{"compound": "chalcopyrite copper aluminium diselenide", "system": "+2.25% uniaxial deformation along [110]", "method": "HSE06", "calculated direct gap E_g,dir [eV]": 2.228, "elastic strain energy [meV/atom]": 2.661, "tension-positive uniaxial stress [GPa]": 1.712, "experiment": "unstrained CuAlSe2 (chalcopyrite, I-42d): band gap = 2.65 eV (110 K)"}
{"compound": "BaRh2Sn", "space_group": "R-3m", "system": "+1.5% uniaxial strain along [0001], other dimensions held", "method": "HSE06", "remark": "without LO-TO splitting", "ω_max(Γ) [1/cm]": 207}
{"compound": "tetragonal Pd3Au", "space_group": "I4/mmm, No. 139", "method": "EAM (force field)", "relative total energy (Pm-3m phase taken as zero) [meV/atom]": 1.60}
{"compound": "monoclinic Ag2HgSiSeTe3", "space_group": "Cm, No. 8", "method": "MS-B86bl", "electron effective mass [m₀]": 0.09}
{"compound": "orthorhombic RaMg2S3", "space_group": "Immm, No. 71", "method": "PBEsol", "atomic volume [Å3/atom]": 23.3}
{"compound": "Ga5AlP4Sb2", "space_group": "Pmm2", "system": "-1.5% biaxial strain in the (001) plane", "method": "HSE06", "a-axis lattice constant [Å]": 3.958, "lattice parameter b [Å]": 11.89, "c-axis lattice parameter [Å]": 5.762, "calculated density [g/cm³]": 4.550, "mean NN distance [Å]": 2.409, "shortest center-to-vertex distance in the Ga coordination polyhedron [Å]": 2.357}
{"compound": "orthorhombic Ba2CaF6", "space_group": "Immm, No. 71", "system": "keeping the Ba2PbF6 lattice", "method": "optB88-vdW", "calculated direct gap E_g,dir [eV]": 6.353}
{"compound": "hexagonal Ta3Ir2In3", "space_group": "P-62m, No. 189", "method": "PBEsol", "bulk resistivity at room temperature [micro-ohm cm]": 69.3}